Computed values

At the rev-vdW-DF2 level, InGaO₂ in Pna2₁, #33 shows a density of 5.585 g/cm3, an average distance from each atom to its closest neighbor of 1.984 Å, a cell length a of 5.436 Å, a lattice parameter b of 8.041 Å, a c lattice constant of 5.890 Å and a closest interatomic contact involving gallium of 1.836 Å.
According to PBEsol, Ru2Rh3Co3 in P3m1 has a magnetization M of 0.7 Bohr magnetons per atom.
At the AM05 level, Nb₄Pd₃P₈ in P-4m2, #115 (under 9 GPa) shows a near-Fermi-level density of states (DOS, window half-width ≈ 0.4 eV) of 0.396 states/eV per atom.
At the PET-MAD-S 1.6 (machine-learned potential) level, RbPbInP2 in P-4m2 (remark: without LO-TO splitting) shows a maximum zone-center phonon frequency (no LO-TO splitting) of 224 1/cm.
According to PBE, CrTaC₂ in R-3m, #166 (spin polarisation off) has an energy relative to the FM-initialized state of 166.2 meV per Cr atom.
According to PBEsol, a two-dimensional crystal of VCrBr₆ has a largest atomic spin magnetic moment of 2.919 μ_B.
According to LDA, HgF2 in P42/mnm (remark: doubtful: it relaxed to a cell whose proportions differ from the given one's by over 8%; without LO-TO splitting) has a maximum zone-center phonon frequency (no LO-TO splitting) of 490 1/cm.
At the PBEsol level, Mg₂CdZn₃O₆ in R3, #146 (uniaxially strained by +1.2% along [0001]) shows a cell length a of 5.714 Å, a c lattice constant of 15.90 Å, a density of 5.022 g/cm3, an average distance from each atom to its closest neighbor of 1.985 Å, a shortest Cd nearest-neighbour distance of 2.159 Å and a maximum first-shell Cd–neighbour separation r_max of 2.196 Å.
At the SevenNet-l3i5 (machine-learned potential) level, KBiF₄ in R-3m, #166 shows a formation energy per atom of -2.7 eV atom⁻¹.
At the HSEsol level, GeC7 in P-43m (-0.5% biaxial strain in the (001) plane) shows a calculated smallest direct gap of 3.361 eV.
According to RPBE, delta-hafnium(III) nitride (remark: without LO-TO splitting) has a maximum zone-center phonon frequency (no LO-TO splitting) of 474 1/cm.
At the SCAN level, W₄S₅Se₃ in Pm, #6 (Pm-ordered, unlike-pair fraction 45%) (remark: doubtful: it includes the strain energy of another functional's geometry) shows a formation energy per atom of -0.7 eV atom⁻¹.